Computed values

Q: What does transition-state theory on r2SCAN+rVV10 give for the reaction O-Al(OMe)2* + H2O → O-Al(OH)(OMe)* + MeOH (co-reactant's ligand exchange; following O-H* + Al(OMe)3 → O-Al(OMe)2* + MeOH; the grafted Al is bonded to one O and one OH of the surface) on low-cristobalite SiO2(101) carrying 4.9 single (Q³) SiOH groups per 100 Å² (computational cell spanning 1.63 nm^2) (remark: this method missed its lab check on barriers; the products lie above the transition state)?
A: The log10(k_f/s⁻¹) at 100 °C starting from the adsorbed pre-reaction complex is 8.3, the log10(k_f/s⁻¹) at 200 °C starting from the adsorbed pre-reaction complex is 9.0, the log10(k_f/s⁻¹) at 300 °C starting from the adsorbed pre-reaction complex is 9.5 and the log10(k_f/s⁻¹) at 400 °C starting from the adsorbed pre-reaction complex is 9.8.